Simulation summary

We ran PBE on ordered Zr₀.₅Ti₀.₅O₂ (Pc, No. 7) and found that its average distance from Zr to its 7 nearest neighbors is 2.169 Å. When HfZr3Si3Ge (Pm) is calculated with r2SCAN, the average distance from Zr to its 7 nearest neighbors is 2.792 Å. When ordered Hf₀.₂₅Zr₀.₇₅O₂ (P1, No. 1) is calculated with PBEsol, the average distance from Zr to its 7 nearest neighbors is 2.152 Å.